Simulation summary

Formula & Space group & System & Functional & Result \\
\hline
MoSb2 & Pnnm & on the lattice of CrSb2 & GGA-PBEsol & mean nearest-neighbour distance 2.644 Å; average nearest-neighbor distance at the 6-coordinate Mo site 2.651 Å \\
Cd4ZnS3Se2 & R3m & +2.4% biaxial strain in the (0001) plane, other dimensions held & r2SCAN meta-GGA & mean nearest-neighbour distance 2.561 Å; shortest Se–neighbor distance in the first coordination shell 2.467 Å; largest Se–ligand distance in the first coordination shell 2.673 Å \\
Hg₂TeS & R3̄m, rhombohedral & on the lattice of In2TeS & GGA-PBE & mean nearest-neighbour distance 2.952 Å; average nearest-neighbor distance at the 6-coordinate Hg site 3.000 Å \\
CdNi₃O₄ & C2/m, monoclinic & +2.25% shear strain between [100] and [001] & GGA-PBEsol & mean nearest-neighbour distance 2.081 Å; shortest Ni–neighbor distance in the first coordination shell 2.017 Å; largest Ni–ligand distance in the first coordination shell 2.159 Å \\
MgZrBi₂ & R3̄m, rhombohedral & +1% uniaxial strain along [0001], other dimensions held & GGA-PBEsol & mean nearest-neighbour distance 3.002 Å; shortest Mg–neighbor distance in the first coordination shell 3.020 Å; largest Mg–ligand distance in the first coordination shell 3.020 Å \\
RbI (rubidium iodide) & Pm3̄m, cubic & on the lattice of CsI & r2SCAN meta-GGA & mean nearest-neighbour distance 3.996 Å; average nearest-neighbor distance at the 8-coordinate Rb site 3.996 Å \\
RuNiGe₂ & P4/mmm, tetragonal & +3.6% shear strain between [110] and [001] & GGA-PBEsol & mean nearest-neighbour distance 2.497 Å; shortest Ge–neighbor distance in the first coordination shell 2.472 Å; largest Ge–ligand distance in the first coordination shell 3.009 Å \\
MnP-type iron(III) phosphide & Pnma, orthorhombic & -1.5% biaxial strain in the (001) plane, other dimensions held & GGA-PBE & mean nearest-neighbour distance 2.211 Å; shortest P–neighbor distance in the first coordination shell 2.211 Å; largest P–ligand distance in the first coordination shell 2.562 Å \\
SiGe₃O₈ & C2, monoclinic & -2.4% biaxial strain in the (010) plane, other dimensions held & GGA-PBE & mean nearest-neighbour distance 1.708 Å; shortest Si–neighbor distance in the first coordination shell 1.633 Å; largest Si–ligand distance in the first coordination shell 1.634 Å \\
HfZrS₄ & P3̄m1, trigonal & on the lattice of HfTiS4 & PBE+D3(BJ) & mean nearest-neighbour distance 2.517 Å; average nearest-neighbor distance at the 6-coordinate Zr site 2.524 Å \\
In5AlSb6 & Cm & on the lattice of Ga5AlSb6 & GGA-PBEsol & mean nearest-neighbour distance 2.640 Å; average nearest-neighbor distance at the 4-coordinate In site 2.691 Å \\
FePtNi₂ & Pmmm, orthorhombic & +2.4% biaxial strain in the (001) plane, other dimensions held & DFT-LDA & mean nearest-neighbour distance 2.493 Å; shortest Pt–neighbor distance in the first coordination shell 2.587 Å; largest Pt–ligand distance in the first coordination shell 2.644 Å \\
Hf₄S₄Te₃Se & - & ultrathin sheet, on the lattice of Ti4S4Te3Se & DFT-LDA & mean nearest-neighbour distance 2.564 Å; vertical distance between the top and bottom atoms 3.489 Å; first-shell ⟨d⟩ at the Hf site 2.590 Å \\
Ga₄TeSeS₂ & P3m1, trigonal & +1.6% biaxial strain in the (0001) plane, other dimensions held & PBE+D3(BJ) & mean nearest-neighbour distance 2.465 Å; shortest S–neighbor distance in the first coordination shell 2.423 Å; largest S–ligand distance in the first coordination shell 2.424 Å \\
RuPtNi₂Al₈ & C2, monoclinic & +2.25% shear strain between [010] and [100] & GGA-PBE & mean nearest-neighbour distance 2.527 Å; shortest Ru–neighbor distance in the first coordination shell 2.508 Å; largest Ru–ligand distance in the first coordination shell 2.610 Å \\
SrCuNiAs₂ & I4̄m2, tetragonal & +2.25% biaxial strain in the (110) plane, other dimensions held & GGA-PBEsol & mean nearest-neighbour distance 2.585 Å; shortest Ni–neighbor distance in the first coordination shell 2.419 Å; largest Ni–ligand distance in the first coordination shell 2.419 Å \\